Calculated properties

DFT (LDA) gives C3Ta2Zr (space group No. 71) a N(E) within ~0.2 eV of EF of 0.287 states/eV per atom.
DFT (LDA) predicts that In3Al2P4Sb (space group R3m) has a N(E) within ~0.2 eV of EF of 0.071 states/eV per atom.
DFT (LDA) gives Ti6Cd2Cu (space group Fmmm) (+2.25% uniaxial strain along [010], other dimensions held) a N(E) within ~0.2 eV of EF of 0.862 states/eV per atom.
DFT-PBEsol gives CuHfRuSi2 (space group No. 119) (+2.25% isotropic strain within the (001) plane) a N(E) within ~0.2 eV of EF of 0.642 states/eV per atom, a ΔE vs. the undeformed cell of 10.19 meV/atom and a direction-averaged in-plane stress σip (positive for tension) of 5.095 GPa.
AM05 predicts that InGa4P2Bi3 (space group R3m) has a N(E) within ~0.2 eV of EF of 0.104 states/eV per atom.
DFT-PBEsol gives GaIr2Zr (space group No. 139) (at the lattice parameters of TiIr2Ga) a N(E) within ~0.2 eV of EF of 0.225 states/eV per atom, a mean magnitude of the group velocity on the Fermi surface of 8.660 10⁵ m/s, a direction-averaged Drude plasma frequency of 5.750 eV, an ab-plane unscreened plasma frequency of 2.572 eV, a ħω_p,c of 9.271 eV and a mean ρ0 × λ over crystal directions of 13.54 10⁻¹⁶ Ω m².
DFT-r2SCAN predicts that AsGa3InSb3 (space group No. 156) has a N(E) within ~0.2 eV of EF of 0.042 states/eV per atom.
DFT (LDA) gives CInTi2 MAX phase (+2.4% isotropic strain within the (10-10) plane) a N(E) within ~0.2 eV of EF of 0.332 states/eV per atom.
SCAN gives CrIrTa2 (space group No. 123) a N(E) within ~0.2 eV of EF of 0.640 states/eV per atom and a mean magnitude of the group velocity on the Fermi surface of 4.180 10⁵ m/s.
DFT-PBEsol predicts that Ir2Pt (space group Immm) has a N(E) within ~0.2 eV of EF of 1.208 states/eV per atom, a mean magnitude of the group velocity on the Fermi surface of 4.705 10⁵ m/s, a direction-averaged Drude plasma frequency of 8.261 eV and a mean ρ0 × λ over crystal directions of 4.323 10⁻¹⁶ Ω m².
optB88-vdW predicts that NbTi2SiC4 (space group P3m1) has a N(E) within ~0.2 eV of EF of 0.447 states/eV per atom.
DFT-r2SCAN predicts that Cd2Ru (space group No. 123) (at the lattice parameters of RuIn2) (remark: doubtful: the cells may be in different spin or electronic states, so their differences needn't come from the stated change) has a N(E) within ~0.2 eV of EF of 0.815 states/eV per atom and a mean magnitude of the group velocity on the Fermi surface of 4.121 10⁵ m/s.
DFT-HSE06 gives Ni2P2Sr (space group No. 139) a N(E) within ~0.2 eV of EF of 0.450 states/eV per atom.
rSCAN gives Hf2IrNi3 (space group No. 166) a N(E) within ~0.2 eV of EF of 0.726 states/eV per atom.
optPBE-vdW gives AgRh2Si (space group No. 123) a N(E) within ~0.2 eV of EF of 0.494 states/eV per atom and a mean magnitude of the group velocity on the Fermi surface of 4.963 10⁵ m/s.
DFT-PBEsol predicts that LaIrPt (space group Imma) has a N(E) within ~0.2 eV of EF of 0.660 states/eV per atom.